cubic NbCoCuIn (space group F-43m) / MACE-MPA-0 (machine-learned potential) / G_Hill: 54.75 GPa / E_Hill: 148.5 GPa / single-crystal elastic constant C11: 211.5 GPa / single-crystal elastic constant C12: 151.9 GPa / single-crystal elastic constant C44: 82.23 GPa / νH: 0.356
trigonal Ta2W2Mo3P7 (space group P3m1), neutral Ta self-interstitial (Ta_i), 56-atom supercell, elemental reference states / vdW-DF (remark: doubtful: it includes the strain energy of another functional's geometry) / E_f: 8.17 eV
(010) orthorhombic LaCrS3 surface (space group Pnma), thickness t = 5.7 Å / GGA-PBEsol / highest spin magnetic moment among all atomic sites: 2.573 μB
TiCoGe (space group P31m), Cd substituting for Ti, 1 in 9 / AM05 / density of states within about 0.4 eV of the Fermi energy: 0.805 states/eV per atom / M_tot per cell: 0.001 μB / highest spin magnetic moment among all atomic sites: 0.002 μB
(100) tetragonal NpNi2Ge2 surface (space group I4/mmm), thickness t = 4.0 Å / GGA-PBEsol (remark: not the ground state) / E_surf: 1.58 J/m^2
CuAgZnZrSe4 (space group C2) / r²SCAN (remark: doubtful: it includes the strain energy of another functional's geometry) / energy of mixing ΔE_mix (reference states: Cu2ZnZrSe4 and Ag2ZnZrSe4, both in space group Fmm2): -0.287 meV per atom
(101) tetragonal V5MnRu4 surface (space group P4/mmm), thickness t = 11.5 Å / HSE / density of states within about 0.2 eV of the Fermi energy: 0.453 states/eV per atom
monoclinic TaNbO5 (space group P2/m), neutral Nb self-interstitial (Nb_i), 28-site supercell / SCAN (remark: doubtful: the moment doesn't fit the electron count, so bands are partly filled on this k-mesh) / M_tot per cell: 1.582 μB / highest spin magnetic moment among all atomic sites: 0.925 μB
tetragonal TaMo3 (space group P4/mmm), neutral missing Mo atom (VMo) (site 1 of 4), 32-site supercell / r²SCAN / density of states within about 0.4 eV of the Fermi energy: 0.600 states/eV per atom
(11-20) hexagonal HfZrPd4In2 surface (space group P-6m2), thickness t = 11.2 Å / r²SCAN / E_surf: 1.53 J/m^2
cubic CuBC4N4 (copper(I) tetracyanoborate) (space group P-43m), Ga atom occupying a N lattice site (GaN), site fraction 1/16 / GGA-PBEsol (remark: doubtful) / theoretical maximum gap around the Fermi energy: 1.550 eV
(10-10) hexagonal Mg3RhCu2In3 surface (space group P-62m), thickness t = 19.7 Å / HSE / work function φ: 4.08 eV
monoclinic Ca4O3F2 (space group C2/m) / SevenNet-0+D3(BJ) (machine-learned potential) / cell volume per atom: 15.3 Å³ per atom
(100) monoclinic Ta2Mo surface (space group C2/m), thickness t = 8.0 Å / N12 (remark: doubtful: it includes the strain energy of another functional's geometry) / E_surf: 3.28 J/m^2
tetragonal MgTi2Rh3 (space group P4/mmm), neutral B interstitial (B_i), 24-atom supercell, elemental reference states / GGA-PBEsol / E_f: 1.57 eV
Sr2In2O5 (space group C2/m), (100) surface, 14.4 Å film / GGA-PBEsol / electron affinity: 2.71 eV
AsP, neutral P vacancy in a sheet, 32-atom cell / DFT-LDA (remark: doubtful: a missing or small moment may come from starting with too little spin, or none) / theoretical maximum gap around the Fermi energy: 0.728 eV / theoretical energy separation between the highest filled and lowest empty states: 0.000 eV
orthorhombic Zr3Ni4Si4 (space group Immm) / r²SCAN / density of states within about 0.4 eV of the Fermi energy: 0.379 states/eV per atom
cubic V (vanadium) (space group Im-3m), Pt at a substitutional site (Pt_V), dopant: Pt, 3.12% / r²SCAN / density of states within about 0.4 eV of the Fermi energy: 1.429 states/eV per atom
CrPt5 (space group P4/mmm), (101) surface, 10.6 Å film / GGA-PBEsol (remark: doubtful: the cells may be in different spin or electronic states, so their differences needn't come from the stated change) / spin polarization near EF: 4.66 % / highest spin magnetic moment among all atomic sites: 1.478 μB
orthorhombic HfCrAl4 (space group Pmma) / MACE-MPA-0 (machine-learned potential) / bulk modulus K: 103 GPa
MnFe2Ni3 (space group Amm2) / r²SCAN (remark: doubtful) / cell volume per atom: 11.6 Å³ per atom
cubic UNi4Zn (space group F-43m), Mg atom occupying a Zn lattice site (MgZn), site fraction 1/4 / r²SCAN / energy of substitution: 0.27 eV
(11-20) trigonal TlGeSbBr6 surface (space group P312), thickness t = 10.7 Å / PET-OMat-S (machine-learned potential) / E_surf: 0.10 J/m^2